Computed values

Compound & Symmetry & System & Theory & Remark & ⁷⁵As isotropic hyperfine coupling constant a$_{iso}$ [MHz] & Axial component T of the As-75 hyperfine tensor (A∥ = a$_{iso}$ + 2T) [MHz] \\
\hline
GaAs & - & Ta interstitial, charge +2, spin 3/2, about Td symmetry, nucleus: As with 4 Ga at 2.37 to 2.47 Å, 5.05 Å from the atom with the most spin, mean of 4 alike & PBEsol on HSE06 geometries & the isotropic part lacks core polarization; in a test radical the isotropic part was over 25% off the all-electron value & 12.6 & 0.67 \\
rutile GeO2 & P42/mnm & As on Ge's site next to interstitial H, charge +1, spin 1/2, about C1 symmetry, nucleus: As with 6 O at 1.80 to 2.21 Å, part of the defect and with the most spin & r2SCAN on HSE06 geometries & this charge is never the stable one; the isotropic part lacks core polarization; in a test radical the isotropic part was over 25% off the all-electron value & 7024 & 34.8 \\